First-principles data

With DD-PBE0 on HSE06 geometries, we obtain for Lu on Hf's site next to Nb on Hf's site in monoclinic HfO2 (P21/c) (charge -1, spin 1/2, about C1 symmetry, nucleus: Hf with 7 O at 2.01 to 2.27 Å, 3.4 Å from the atom with the most spin) (remark: hardly checked against measurements for such a metal; the isotropic part lacks core polarization) an isotropic hyperfine coupling constant of ¹⁷⁷Hf of 6.11 MHz and an axial part (A∥ − A<sub>iso</sub>)/2 of the ¹⁷⁷Hf hyperfine tensor of 0.53 MHz.